gas-phase ligand exchange between SiH2I2 and Al(CH3)2Cl to form SiHClI2 and AlH(CH3)2 by ωB97X-D3(BJ) → entropy of reaction at 298 K and 1 bar 4.2 J/(mol K), ZPE correction to ΔH_rxn -4.9 kJ mol⁻¹